Crystal & Space group & Method & Absorption of a small sphere in water (400 to 700 nm) [μm²/μm³] & Absorption of a small sphere in water (700 to 1350 nm) [μm²/μm³] \\
\hline
cobalt platinum antimonide Co$_2$PtSb$_6$ & P$\bar{3}$1m, #162 & r²SCAN & 8.5 & 3.3 \\
MgMnNi4 & F-43m & r²SCAN & 19 & 4.2 \\
intermetallic AgGa$_5$Al$_2$ & P1, #1 & r²SCAN & 5.1 & 1.8 \\
MgMnPt4Al2 & R-3m & r²SCAN & 26 & 4.6 \\
Ca2Cu3ZnAl4 & P-4m2 & r²SCAN & 27 & 4.0 \\
intermetallic CaZr$_4$Ir$_5$ & P4/mmm, #123 & r²SCAN & 16 & 6.0 \\
strontium nickel arsenide Sr$_3$Ni$_2$As$_4$ & C2/m, #12 & r²SCAN & 17 & 4.2 \\
intermetallic Mg$_2$AgGa$_2$Al$_2$ & C2/m, #12 & r²SCAN & 9.1 & 3.4 \\
lanthanum rhodium silicide LaRhSi & P4/nmm, #129 & r²SCAN & 14 & 4.8 \\
zirconium titanium indium nitride ZrTi$_3$In$_2$N$_2$ & P3m1, #156 & r²SCAN & 15 & 4.6 \\
intermetallic Pt$_5$Au & C2/m, #12 & r²SCAN & 13 & 2.1 \\
neodymium iridium germanide NdIrGe & Pnma, #62 & r²SCAN & 17 & 6.5 \\